At the PBE0-D3(BJ)/SMD//B3LYP-D4 level, Ge-Ge bond cleavage by F⁻ in the germanium cluster model GeH(GeH3)(OH)-GeH3 in water (direct mechanism with no adduct intermediate, 3 additional explicit waters, etchant concentration 1 mol/L) (remark: this method missed its lab check; ωB97M-V's barriers for Ge and SiGe are far above those from measured etch rates) shows a ΔG‡ at 25 °C (maximum rise in G from the reactants or any prior minimum) of 124.6 kJ/mol and a lg(k/s⁻¹) per bond from Eyring theory at 25 °C and c(etchant) = 1 mol/L of -9.0.

At the LAK on r2SCAN geometries level, an In atom (bonded to 5 O; 3.74 Å from the defect) at an O vacancy holding two H (charge +2; as one H on metal and a hydroxyl; the missing O was bonded to 2 In, 1 Ga and 1 Zn; nearest metals Zn at 2.0 Å, Ga at 2.1 Å, In at 2.6 Å, In at 2.7 Å and Ga at 3.3 Å) in low-density non-crystalline InGaZnO4 (mass density 4.75 g/cm³) (remark: such values missed their lab check, which had only other elements; a learned potential made the glass) shows a ¹¹⁵In NMR quadrupolar coupling parameter C_Q of 218 MHz.

At the detailed balance with unit sticking on RPBE//rev-vdW-DF2 level, MoI4 adsorbed on Si-terminated Mo3Si(110) (remark: the same calculation in rev-vdW-DF2 missed its lab check on binding energies) shows a log10 of the thermal desorption rate constant k_des in s⁻¹ at 200 °C of -2.1, a log10 of the thermal desorption rate constant k_des in s⁻¹ at 300 °C of 1.5 and a log10 of the thermal desorption rate constant k_des in s⁻¹ at 400 °C of 4.0.

According to r2SCAN+rVV10//rev-vdW-DF2, Ti/TiSi(210) (adatom, Si-terminated surface, b < c < a) (remark: the same calculation in rev-vdW-DF2 missed its lab check) has a ΔE_f (reference: Ti(s)) of 0.99 eV.

At the PBEsol level, wurtzite AlN with 8.33% Sr and 8.33% Sn on the cation sublattice (zero pressure, one Al40Sr4Sn4N48 SQS) shows an ε_⊥^S (static, E ⊥ c) of 9.51 and a static dielectric constant along c at fixed strain of 11.73.

At the r2SCAN+rVV10 level, P21/c HfO2 with 6.25% of the cations replaced by Sr, charge-balanced by O vacancies at 3.12% site concentration (film constrained in plane to the (001) net of the polar phase, biaxially strained by +2%, own lowest-energy orientation, alloy modeled by one Hf30Sr2O62 SQS) shows an effective coordination number of Sr of 5.9, a mean interatomic distance from Sr to its bonded neighbors of 2.401 Å, an effective coordination number of Hf of 6.4, a mean interatomic distance from Hf to its bonded neighbors of 2.115 Å, an effective coordination number of O of 3.3 and a mean interatomic distance from O to its bonded neighbors of 2.122 Å.

At the CCSD(T)//ωB97X-D3(BJ) level, gaseous GaEtCl2 (name: dichloro(ethyl)gallium) shows an IP_vert of 10.73 eV.

According to optB88-vdW on rev-vdW-DF2 geometries, an ordered monolayer of the thiol C11H25NS (R-SH → RS* + ½ H2, R = 11-aminoundecyl) on (111) face of bare gold (surface density 4.58 molecules per nm², 1 in each cell) (remark: this kind of calculation missed its lab check; without the metal adatoms that real thiolates bind; such changes were mostly too negative; noisy by about 0.05 eV; without the herringbone reconstruction) has a change in work function after coating (Δφ) of -1.93 eV.